Computed values

## Hf₃NaN₄ [P6₃/mmc, hexagonal]
r²SCAN results
bulk modulus: 165 GPa

## Sr2CaSn5 [Cmcm]
r²SCAN results
bulk modulus: 37 GPa

## V₆Mg₁₁O₂₆ [P1̄, triclinic]
r2SCAN+U results
bulk modulus: 89 GPa

## W2Al3Ge [P1]
r²SCAN results
bulk modulus: 181 GPa

## austinite calcium zinc arsenate hydroxide
r²SCAN results
bulk modulus: 96 GPa

## chromium(II) orthosilicate [Fddd, orthorhombic]
r²SCAN results
bulk modulus: 118 GPa
measured: bulk modulus = 95 GPa

## β-BaZn2As2 [I4/mmm]
r2SCAN+rVV10 results
bulk modulus: 58 GPa

## TiMnSe₄ [P3̄m1, trigonal]
r²SCAN results
bulk modulus: 25 GPa

## InSc₂N [P6₃/mmc, hexagonal]
r²SCAN results
bulk modulus: 108 GPa

## GeAsTe₃ [P2₁/m, monoclinic]
r2SCAN+rVV10 results
bulk modulus: 34 GPa

## Ti4ON3 [Pm-3m]
r²SCAN results
bulk modulus: 284 GPa

## Heusler InCu₂Ho
r²SCAN results
bulk modulus: 98 GPa

## SnLa₂Te [C2/c, monoclinic]
r²SCAN results
bulk modulus: 50 GPa

## CuSrBaSi [R3m, rhombohedral]
r2SCAN+rVV10 results
bulk modulus: 22 GPa

## Pb₂Ag₃Cl₇ [Cmc2₁, orthorhombic]
r2SCAN+rVV10 results
bulk modulus: 25 GPa

## V₂TiC [Cmcm, orthorhombic]
GGA-PBEsol results
bulk modulus: 230 GPa

## LiBa3Ir2O9 [P63/mmc]
r²SCAN results
bulk modulus: 89 GPa

## FeTa2O6 [P42/mnm]
r²SCAN results
bulk modulus: 206 GPa

## orthorhombic LaTiO3 [Pnma]
r2SCAN+rVV10 results
bulk modulus: 173 GPa

## GaNb₄C₃ [P6₃/mmc, hexagonal]
r²SCAN results
bulk modulus: 231 GPa

## CaHfPt [P4/nmm]
r2SCAN+rVV10 results
bulk modulus: 76 GPa

## Zn₃MnHf₄ [P4/mmm, tetragonal]
r²SCAN results
bulk modulus: 135 GPa

## Ga₂CuLiS₄ [I4̄, tetragonal]
r²SCAN results
bulk modulus: 66 GPa

## GdCa₄Se₅ [I4/m, tetragonal]
r²SCAN results
bulk modulus: 57 GPa